Simulation summary

* 2×1-reconstructed Si(100) with both atoms of each dimer terminated by one H apiece, reaction Si-H* + AcOH → Si-OAc* + H2 (AcOH = acetic acid), supercell area of 1.18 nm²: r2SCAN+rVV10 (remark: not checked against measurements) final-state energy with products adsorbed, relative to reactants at infinite separation -0.76 eV, reaction energy including product desorption, relative to the separated reactants -0.71 eV, product desorption energy 0.05 eV